First-principles data

When Hf₃Zr₃GaBi₂ (P-62m) (+1.5% biaxial strain in the (11-20) plane) is calculated with r²SCAN, the perpendicular strain ε⊥ along the (11-20) normal is -1.136 %. When Zr₅Si₄ (R-3m) (+2.25% biaxial strain in the (0001) plane) is calculated with PET-OMAD-S (machine-learned potential), the E_strain is 3.833 meV per atom and the ⟨σ∥⟩ (tension positive) is 1.254 GPa. We ran PET-OMat-S (machine-learned potential) on Ag₂Zn₃Al₃ (R32) and found that its G_Hill is 30.00 GPa, its E_Hill is 79.69 GPa, its single-crystal elastic constant C11 is 114.3 GPa, its single-crystal elastic constant C12 is 57.86 GPa, its single-crystal elastic constant C13 is 59.80 GPa and its single-crystal elastic constant C33 is 112.9 GPa. When Co₆PtNi (C2/m) (-2.4% uniaxial strain along [100]) is calculated with r²SCAN, the D(E) averaged from about 0.2 eV below to about 0.2 eV above EF is 0.788 states/eV per atom, the spin polarization near EF is -68.53 % and the highest spin moment of any atom is 1.998 μ_B. We ran OFR2 on Ti₂SiWC₄ (P3m1) (remark: doubtful: it includes the strain energy of another functional's geometry) and found that its E_f is -0.1 eV atom⁻¹. When Mg4Cd4Te3SSe4 (P1) is calculated with r²SCAN, the directionally averaged hole effective mass (harmonic mean) is 0.526 m_0. We ran r²SCAN on WMo₃VC₅ (Amm2) (-1% uniaxial strain along [001]) and found that its D(E) averaged from about 0.2 eV below to about 0.2 eV above EF is 0.369 states/eV per atom, its E_strain is 1.582 meV per atom and its tension-positive uniaxial stress is -4.944 GPa. We ran r²SCAN on ordered Ge₀.₅Si₀.₅O₂ (I4₁md) (-1.5% biaxial strain in the (001) plane) and found that its lowest optical phonon frequency at Γ (imaginary shown as negative) is 193.9 1/cm, its average electronic part of the relative permittivity is 3.581, its static refractive index n(0) averaged over directions is 1.892 and its birefringence (ne − no) is 0.080. We ran HSE on CoSnO₃ (R-3) (-1% uniaxial strain along [0001]) and found that its net magnetization is 0.6 μ_B/atom. When InAl₅PSb₅ (P3m1) is calculated with r2SCAN-L, the volume per atom is 29 Å³ per atom. We ran RPA@r2SCAN on LaFe₂C₂ (I4/mmm) (remark: doubtful: it includes the strain energy of another functional's geometry) and found that its E_f is -0.1 eV atom⁻¹. When AuRhSe2 (P63/mmc) (+6.75% shear strain between [0001] and [11-20]) is calculated with r²SCAN, the calculated electronic band gap is 0.3 eV. When FeMnPt₃Ni (P4mm) (at 6 GPa) is calculated with WC (remark: not the ground state), the net magnetization is 1.1 μ_B/atom. We ran MACE-MPA-0 (machine-learned potential) on Zr₃NO (R-3) (remark: without LO-TO splitting) and found that its ω_max(Γ) is 495 1/cm. When a two-dimensional structure of Sn₃S₄Se₂ (+1.5% biaxial strain in its plane) is calculated with GGA-PBEsol, the E_vac − E_VBM is 6.3 eV. When NaGaW2O8 (P-3m1) is calculated with DD-r2SCANH, the calculated Eg (direct) is 7.895 eV and the median photon energy of the optical transitions is 11.81 eV. When TlGaSSe (P63mc) (+1.2% uniaxial strain along [11-20]) is calculated with HSE06+D3, the average Poisson strain is -0.309 %. When ordered YHf₁.₅Ti₀.₅Rh₃ (I4mm) is calculated with GGA-PBEsol, the E_f is -0.8 eV atom⁻¹. We ran PET-OMat-S (machine-learned potential) on UVC₂ (Pnma) (+1.5% uniaxial strain along [001]) and found that its volume per atom is 12 Å³ per atom. When CS₂ (Cmce) (at 4 GPa) is calculated with r2SCAN+rVV10, the electron effective mass is 0.84 m_0. When LiS (P6₃/mmc) is calculated with r²SCAN, the calculated Eg (direct) is 1.464 eV. We ran GGA-PBEsol on Mn₃NbZn₈ (P3m1) (at 10 GPa) and found that its volume per atom is 13 Å³ per atom. We ran WC on FeVP₂O₈F₂ (P-1) and found that its net magnetization is 0.4 μ_B/atom. When TaPt₄SSe₉ (P3m1) is calculated with rev-vdW-DF2, the E_f is -0.5 eV atom⁻¹.